Computed values

[TASK on r²SCAN geometries] Ge-site-doped SiGe (F-43m) with 8.7×10²⁰ Al atoms per cm³ (3.7% of that sublattice), ordered alloy phase, periodic dopants in the neutral charge state, undoped r2SCAN lattice vectors, spin-orbit effects omitted (remark: not checked against measurements): E_V(doped) − E_V(undoped) with the host cores aligned = 0.135 eV, Bloch character retained by the valence band edge = 95 %, Al-projected weight of the valence-band edge = 2.8 %, dopant-induced CB edge shift (host-core reference) = 0.063 eV, conduction-band-edge spectral weight after doping = 99 %, proportion of the CBM wavefunction residing on Al = 1.0 %
[TASK on r²SCAN geometries] 3C-SiC (space group F-43m) doped with 1.8×10²¹ cm⁻³ N occupying 3.7% of the C sites, periodic charge-neutral doping, pristine r2SCAN lattice constants, SOC not included (remark: not checked against measurements): E_V(doped) − E_V(undoped) with the host cores aligned = -0.082 eV, Bloch character retained by the valence band edge = 96 %, N-projected weight of the valence-band edge = 0.8 %, dopant-induced CB edge shift (host-core reference) = -0.117 eV, conduction-band-edge spectral weight after doping = 99 %, proportion of the CBM wavefunction residing on N = 1.6 %
[LAK on r²SCAN geometries] hexagonal SiC (4H, P6₃mc) containing 7.6×10²⁰ As atoms/cm³ in place of 1.56% of the Si atoms, ordered array of neutral impurities on quasi-cubic (k) sites, 4 nearest-neighbor C, pure host's r2SCAN lattice, local symmetry 3m, spin-orbit coupling neglected (remark: not checked against measurements; another form is close in energy, and other methods may prefer it): E_V(doped) − E_V(undoped) with the host cores aligned = -0.023 eV, Bloch character retained by the valence band edge = 99 %, As-projected weight of the valence-band edge = 0.2 %, dopant-induced CB edge shift (host-core reference) = -0.067 eV, conduction-band-edge spectral weight after doping = 89 %, proportion of the CBM wavefunction residing on As = 3.5 %
[HSE06 on r²SCAN geometries] ZnO (P63mc) with In on 2.08% of the Zn sites (8.8×10²⁰ cm⁻³), periodic array of neutral dopants, at the undoped r2SCAN lattice, no spin-orbit coupling (remark: not checked against measurements): E_V(doped) − E_V(undoped) with the host cores aligned = -0.020 eV, Bloch character retained by the valence band edge = 97 %, In-projected weight of the valence-band edge = 0.1 %, dopant-induced CB edge shift (host-core reference) = -0.208 eV, conduction-band-edge spectral weight after doping = 98 %, proportion of the CBM wavefunction residing on In = 4.8 %
[TASK on r²SCAN geometries] 4H-SiC (space group P6₃mc) in which B replaces 2.08% of the C atoms (1.0×10²¹ cm⁻³), ordered array of neutral impurities on quasi-cubic (k) sites, 4 nearest-neighbor Si, pure host's r2SCAN lattice, local symmetry 3m, spin-orbit coupling neglected (remark: not checked against measurements; another form is close in energy, and other methods may prefer it): E_V(doped) − E_V(undoped) with the host cores aligned = 0.223 eV, Bloch character retained by the valence band edge = 74 %, B-projected weight of the valence-band edge = 11 %, energy of the minority-spin valence band edge relative to the majority-spin edge = 0.052 eV, dopant-induced CB edge shift (host-core reference) = 0.071 eV, conduction-band-edge spectral weight after doping = 99 %
[r2SCAN] InGaZnO4:Ti (R3m, 25% substitution on the Ga site, [Ti] = 3.1×10²¹ cm⁻³), crystal with separate Ga and Zn layers, neutral dopants in a periodic supercell, undoped r2SCAN lattice parameters, without SOC (remark: not checked against measurements; dopant states pin the Fermi level, so the carrier count is an estimate): E_V(doped) − E_V(undoped) with the host cores aligned = -0.130 eV, Bloch character retained by the valence band edge = 97 %, Ti-projected weight of the valence-band edge = 1.0 %, energy of the minority-spin valence band edge relative to the majority-spin edge = 0.005 eV, dopant-induced CB edge shift (host-core reference) = 0.180 eV, conduction-band-edge spectral weight after doping = 94 %
[TASK on r²SCAN geometries] Ge-site-doped SiGe (F-43m) with 3.7×10²⁰ Sb atoms per cm³ (1.56% of that sublattice), ordered alloy phase, periodic dopants in the neutral charge state, undoped r2SCAN lattice vectors, spin-orbit effects omitted (remark: not checked against measurements): E_V(doped) − E_V(undoped) with the host cores aligned = -0.023 eV, Bloch character retained by the valence band edge = 100 %, Sb-projected weight of the valence-band edge = 1.1 %, dopant-induced CB edge shift (host-core reference) = -0.045 eV, conduction-band-edge spectral weight after doping = 99 %, proportion of the CBM wavefunction residing on Sb = 2.7 %
[TASK on r²SCAN geometries] ZnO (P63mc) with Zr on 6.25% of the Zn sites (2.6×10²¹ cm⁻³), periodic array of neutral dopants, at the undoped r2SCAN lattice, no spin-orbit coupling (remark: not checked against measurements): E_V(doped) − E_V(undoped) with the host cores aligned = 0.061 eV, Bloch character retained by the valence band edge = 67 %, Zr-projected weight of the valence-band edge = 0.1 %, dopant-induced CB edge shift (host-core reference) = -0.264 eV, conduction-band-edge spectral weight after doping = 94 %, proportion of the CBM wavefunction residing on Zr = 2.2 %
[r2SCAN] Ge-site-doped SiGe (F-43m) with 7.3×10²⁰ Tl atoms per cm³ (3.12% of that sublattice), ordered alloy phase, periodic dopants in the neutral charge state, undoped r2SCAN lattice vectors, spin-orbit effects omitted (remark: not checked against measurements): E_V(doped) − E_V(undoped) with the host cores aligned = 0.191 eV, Bloch character retained by the valence band edge = 87 %, Tl-projected weight of the valence-band edge = 6.7 %, dopant-induced CB edge shift (host-core reference) = 0.055 eV, conduction-band-edge spectral weight after doping = 98 %, proportion of the CBM wavefunction residing on Tl = 1.2 %
[r²SCAN on r²SCAN+rVV10 geometries] 2H-WS2 (P63/mmc) with P on 1% of the S sites (3.7×10²⁰ cm⁻³), bulk layered crystal, periodic array of neutral dopants, at the undoped r2SCAN+rVV10 lattice, no spin-orbit coupling (remark: not checked against measurements): E_V(doped) − E_V(undoped) with the host cores aligned = 0.052 eV, Bloch character retained by the valence band edge = 96 %, P-projected weight of the valence-band edge = 2.0 %, dopant-induced CB edge shift (host-core reference) = 0.015 eV, conduction-band-edge spectral weight after doping = 99 %, proportion of the CBM wavefunction residing on P = 0.1 %
[LAK on r²SCAN geometries] hexagonal SiC (4H, P6₃mc) containing 3.8×10²⁰ N atoms/cm³ in place of 0.781% of the C atoms, dopants: neutral and periodic, site: hexagonal, neighbors: 4 Si, lattice: undoped r2SCAN, site symmetry: 3m, SOC: off (remark: not checked against measurements; another form is close in energy, and other methods may prefer it): E_V(doped) − E_V(undoped) with the host cores aligned = -0.016 eV, Bloch character retained by the valence band edge = 99 %, N-projected weight of the valence-band edge = 0.1 %, dopant-induced CB edge shift (host-core reference) = -0.031 eV, conduction-band-edge spectral weight after doping = 90 %, proportion of the CBM wavefunction residing on N = 0.6 %
[LAK on r²SCAN+rVV10 geometries] 2H-MoSe2 (P63/mmc) with Cl on 2.08% of the Se sites (6.7×10²⁰ cm⁻³), bulk layered crystal, periodic array of neutral dopants, at the undoped r2SCAN+rVV10 lattice, no spin-orbit coupling (remark: not checked against measurements): E_V(doped) − E_V(undoped) with the host cores aligned = -0.025 eV, Bloch character retained by the valence band edge = 99 %, Cl-projected weight of the valence-band edge = 0.2 %, dopant-induced CB edge shift (host-core reference) = -0.052 eV, conduction-band-edge spectral weight after doping = 93 %, proportion of the CBM wavefunction residing on Cl = 1.4 %
[TASK on r²SCAN geometries] 4H-SiC (P63mc) with In on 6.25% of the C sites (3.0×10²¹ cm⁻³), periodic array of neutral dopants, site beside 4 Si (hexagonal), at the undoped r2SCAN lattice, site symmetry 3m, no spin-orbit coupling (remark: not checked against measurements; another form is close in energy, and other methods may prefer it): E_V(doped) − E_V(undoped) with the host cores aligned = -0.307 eV, Bloch character retained by the valence band edge = 71 %, In-projected weight of the valence-band edge = 0.3 %, energy of the minority-spin valence band edge relative to the majority-spin edge = 0.002 eV
[TASK on r²SCAN geometries] SnO2 (tetragonal, P42/mnm) with 1.56% F occupancy of the O site (8.6×10²⁰ cm⁻³), periodic charge-neutral doping, pristine r2SCAN lattice constants, SOC not included (remark: not checked against measurements): E_V(doped) − E_V(undoped) with the host cores aligned = -0.032 eV, Bloch character retained by the valence band edge = 97 %, F-projected weight of the valence-band edge = 0.1 %, dopant-induced CB edge shift (host-core reference) = -0.091 eV, conduction-band-edge spectral weight after doping = 99 %, proportion of the CBM wavefunction residing on F = 0.4 %
[r2SCAN] P-4m2 Si3Ge doped with 1.5×10²¹ cm⁻³ Sb (12.5% of the Ge sites), ordered alloy phase, periodic dopants in the neutral charge state, undoped r2SCAN lattice vectors, spin-orbit effects omitted (remark: not checked against measurements): E_V(doped) − E_V(undoped) with the host cores aligned = -0.082 eV, Bloch character retained by the valence band edge = 99 %, Sb-projected weight of the valence-band edge = 5.7 %, dopant-induced CB edge shift (host-core reference) = -0.206 eV, conduction-band-edge spectral weight after doping = 93 %, proportion of the CBM wavefunction residing on Sb = 10 %
[LAK on r²SCAN geometries] Si3Ge (P-4m2) with Al on 2.08% of the Si sites (7.5×10²⁰ cm⁻³), ordered alloy, periodic array of neutral dopants, site beside 2 Si and 2 Ge, at the undoped r2SCAN lattice, site symmetry mm2, no spin-orbit coupling (remark: not checked against measurements; another form is close in energy, and other methods may prefer it): E_V(doped) − E_V(undoped) with the host cores aligned = 0.110 eV, Bloch character retained by the valence band edge = 96 %, Al-projected weight of the valence-band edge = 2.4 %, dopant-induced CB edge shift (host-core reference) = 0.055 eV, conduction-band-edge spectral weight after doping = 98 %, proportion of the CBM wavefunction residing on Al = 0.8 %
[r2SCAN] beta-Ga2O3 (C2/m) containing 3.2×10²¹ zirconium atoms per cubic centimeter in place of 8.33% of its gallium atoms, periodic supercell, dopant charge state q = 0, site next to 6 O, undoped r2SCAN cell parameters, SOC not included (remark: not checked against measurements): E_V(doped) − E_V(undoped) with the host cores aligned = -0.148 eV, Bloch character retained by the valence band edge = 90 %, Zr-projected weight of the valence-band edge = 0.2 %, dopant-induced CB edge shift (host-core reference) = 0.121 eV, conduction-band-edge spectral weight after doping = 91 %, proportion of the CBM wavefunction residing on Zr = 1.9 %
[HSE06 on r²SCAN geometries] 3C-SiC (F-43m) with Sn on 3.12% of the Si sites (1.5×10²¹ cm⁻³), periodic array of neutral dopants, at the undoped r2SCAN lattice, no spin-orbit coupling (remark: not checked against measurements): E_V(doped) − E_V(undoped) with the host cores aligned = 0.018 eV, Bloch character retained by the valence band edge = 94 %, Sn-projected weight of the valence-band edge = 3.1 %, dopant-induced CB edge shift (host-core reference) = 0.013 eV, conduction-band-edge spectral weight after doping = 98 %, proportion of the CBM wavefunction residing on Sn = 4.2 %
[TASK on r²SCAN geometries] 3C-SiC (F-43m) with Bi on 3.7% of the Si sites (1.8×10²¹ cm⁻³), periodic array of neutral dopants, at the undoped r2SCAN lattice, no spin-orbit coupling (remark: not checked against measurements): E_V(doped) − E_V(undoped) with the host cores aligned = -0.056 eV, Bloch character retained by the valence band edge = 95 %, Bi-projected weight of the valence-band edge = 2.6 %, dopant-induced CB edge shift (host-core reference) = -0.086 eV, conduction-band-edge spectral weight after doping = 97 %, proportion of the CBM wavefunction residing on Bi = 6.2 %
[r2SCAN] Bi-substituted Si3Ge (P-4m2, 0.694% of Si atoms replaced, dopant density 2.5×10²⁰ cm⁻³), ordered alloy, periodic array of neutral dopants, site beside 2 Si and 2 Ge, at the undoped r2SCAN lattice, site symmetry mm2, no spin-orbit coupling (remark: not checked against measurements; another form is close in energy, and other methods may prefer it): E_V(doped) − E_V(undoped) with the host cores aligned = -0.010 eV, Bloch character retained by the valence band edge = 99 %, Bi-projected weight of the valence-band edge = 0.7 %, dopant-induced CB edge shift (host-core reference) = -0.019 eV, conduction-band-edge spectral weight after doping = 99 %, proportion of the CBM wavefunction residing on Bi = 0.7 %
[r2SCAN] 3C-SiC (space group F-43m) doped with 3.0×10²¹ cm⁻³ Bi occupying 6.25% of the Si sites, periodic charge-neutral doping, pristine r2SCAN lattice constants, SOC not included (remark: not checked against measurements): E_V(doped) − E_V(undoped) with the host cores aligned = -0.120 eV, Bloch character retained by the valence band edge = 91 %, Bi-projected weight of the valence-band edge = 3.3 %, dopant-induced CB edge shift (host-core reference) = -0.068 eV, conduction-band-edge spectral weight after doping = 93 %, proportion of the CBM wavefunction residing on Bi = 9.2 %
[r2SCAN] β-Ga2O3 (C2/m) with Cl on 1.67% of the O sites (9.5×10²⁰ cm⁻³), periodic array of neutral dopants, site beside 3 Ga (1 of them tetrahedral), at the undoped r2SCAN lattice, no spin-orbit coupling (remark: not checked against measurements): E_V(doped) − E_V(undoped) with the host cores aligned = -0.005 eV, Bloch character retained by the valence band edge = 96 %, Cl-projected weight of the valence-band edge = 1.4 %, dopant-induced CB edge shift (host-core reference) = -0.003 eV, conduction-band-edge spectral weight after doping = 99 %, proportion of the CBM wavefunction residing on Cl = 0.8 %
[r2SCAN] SiGe:Bi (F-43m, [Bi] = 1.5×10²¹ cm⁻³, 6.25% of the Si sublattice), ordered alloy phase, periodic dopants in the neutral charge state, undoped r2SCAN lattice vectors, spin-orbit effects omitted (remark: not checked against measurements): E_V(doped) − E_V(undoped) with the host cores aligned = -0.048 eV, Bloch character retained by the valence band edge = 95 %, Bi-projected weight of the valence-band edge = 5.7 %, dopant-induced CB edge shift (host-core reference) = -0.137 eV, conduction-band-edge spectral weight after doping = 87 %, proportion of the CBM wavefunction residing on Bi = 8.9 %
[LAK on r²SCAN geometries] InGaZnO4 (R3m) with Zr on 6.25% of the Ga sites (7.7×10²⁰ cm⁻³), crystal with Ga and Zn in separate layers, periodic array of neutral dopants, at the undoped r2SCAN lattice, no spin-orbit coupling (remark: not checked against measurements): E_V(doped) − E_V(undoped) with the host cores aligned = -0.026 eV, Bloch character retained by the valence band edge = 96 %, Zr-projected weight of the valence-band edge = 0.1 %, dopant-induced CB edge shift (host-core reference) = 0.043 eV, conduction-band-edge spectral weight after doping = 98 %, proportion of the CBM wavefunction residing on Zr = 0.5 %
[LAK on r²SCAN geometries] Si (Fd-3m) with Pb on 3.12% of the Si sites (1.5×10²¹ cm⁻³), periodic array of neutral dopants, at the undoped r2SCAN lattice, no spin-orbit coupling (remark: not checked against measurements): E_V(doped) − E_V(undoped) with the host cores aligned = 0.138 eV, Bloch character retained by the valence band edge = 90 %, Pb-projected weight of the valence-band edge = 9.6 %, dopant-induced CB edge shift (host-core reference) = -0.013 eV, conduction-band-edge spectral weight after doping = 95 %, proportion of the CBM wavefunction residing on Pb = 5.9 %
[TASK on r²SCAN geometries] 4H-SiC (P63mc) with N on 1.56% of the C sites (7.6×10²⁰ cm⁻³), periodic array of neutral dopants, site beside 4 Si (quasi-cubic), at the undoped r2SCAN lattice, site symmetry 3m, no spin-orbit coupling (remark: not checked against measurements; another form is close in energy, and other methods may prefer it): E_V(doped) − E_V(undoped) with the host cores aligned = -0.028 eV, Bloch character retained by the valence band edge = 97 %, N-projected weight of the valence-band edge = 0.3 %, dopant-induced CB edge shift (host-core reference) = -0.092 eV, conduction-band-edge spectral weight after doping = 96 %, proportion of the CBM wavefunction residing on N = 1.8 %
[HSE06 on r²SCAN geometries] beta-Ga2O3 (C2/m) containing 1.6×10²¹ boron atoms per cubic centimeter in place of 4.17% of its gallium atoms, dopants: neutral and periodic, site neighbors: 4 O, lattice: undoped r2SCAN, site symmetry: m, SOC: off (remark: not checked against measurements; another form is close in energy, and other methods may prefer it): E_V(doped) − E_V(undoped) with the host cores aligned = 0.036 eV, Bloch character retained by the valence band edge = 74 %, B-projected weight of the valence-band edge = 0.0 %, dopant-induced CB edge shift (host-core reference) = 0.034 eV, conduction-band-edge spectral weight after doping = 97 %, proportion of the CBM wavefunction residing on B = 0.7 %
[HSE06 on r²SCAN geometries] In2O3:Tl (Ia-3, [Tl] = 9.5×10²⁰ cm⁻³, 3.12% of In sites), neutral dopant in a periodic supercell, site coordinated by 6 O, undoped r2SCAN lattice parameters, site symmetry 2, without SOC (remark: not checked against measurements; another form is close in energy, and other methods may prefer it): E_V(doped) − E_V(undoped) with the host cores aligned = 0.005 eV, Bloch character retained by the valence band edge = 99 %, Tl-projected weight of the valence-band edge = 1.2 %, dopant-induced CB edge shift (host-core reference) = -0.073 eV, conduction-band-edge spectral weight after doping = 99 %, proportion of the CBM wavefunction residing on Tl = 4.4 %
[LAK on r²SCAN geometries] 4H-SiC (space group P6₃mc) in which Sb replaces 2.78% of the Si atoms (1.3×10²¹ cm⁻³), ordered array of neutral impurities on quasi-cubic (k) sites, 4 nearest-neighbor C, pure host's r2SCAN lattice, local symmetry 3m, spin-orbit coupling neglected (remark: not checked against measurements; another form is close in energy, and other methods may prefer it): E_V(doped) − E_V(undoped) with the host cores aligned = -0.048 eV, Bloch character retained by the valence band edge = 99 %, Sb-projected weight of the valence-band edge = 1.2 %, dopant-induced CB edge shift (host-core reference) = -0.131 eV, conduction-band-edge spectral weight after doping = 99 %, proportion of the CBM wavefunction residing on Sb = 7.9 %
[TASK on r²SCAN geometries] 4H-SiC (space group P6₃mc) in which In replaces 2.78% of the C atoms (1.3×10²¹ cm⁻³), dopants: neutral and periodic, site: hexagonal, neighbors: 4 Si, lattice: undoped r2SCAN, site symmetry: 3m, SOC: off (remark: not checked against measurements; another form is close in energy, and other methods may prefer it): E_V(doped) − E_V(undoped) with the host cores aligned = -0.183 eV, Bloch character retained by the valence band edge = 80 %, In-projected weight of the valence-band edge = 0.7 %, energy of the minority-spin valence band edge relative to the majority-spin edge = 0.010 eV, dopant-induced CB edge shift (host-core reference) = -0.015 eV, conduction-band-edge spectral weight after doping = 87 %
[r2SCAN] Ge (Fd-3m) with Bi on 1.56% of the Ge sites (6.8×10²⁰ cm⁻³), periodic array of neutral dopants, at the undoped r2SCAN lattice, no spin-orbit coupling, conduction band edge taken at L (remark: not checked against measurements): E_V(doped) − E_V(undoped) with the host cores aligned = -0.038 eV, Bloch character retained by the valence band edge = 99 %, Bi-projected weight of the valence-band edge = 2.3 %, dopant-induced CB edge shift (host-core reference) = -0.074 eV, conduction-band-edge spectral weight after doping = 96 %, proportion of the CBM wavefunction residing on Bi = 2.6 %
[TASK on r²SCAN geometries] Si-site-doped SiGe (F-43m) with 7.3×10²⁰ C atoms per cm³ (3.12% of that sublattice), ordered alloy phase, periodic dopants in the neutral charge state, undoped r2SCAN lattice vectors, spin-orbit effects omitted (remark: not checked against measurements): E_V(doped) − E_V(undoped) with the host cores aligned = -0.004 eV, Bloch character retained by the valence band edge = 97 %, C-projected weight of the valence-band edge = 1.4 %, dopant-induced CB edge shift (host-core reference) = -0.016 eV, conduction-band-edge spectral weight after doping = 91 %, proportion of the CBM wavefunction residing on C = 3.7 %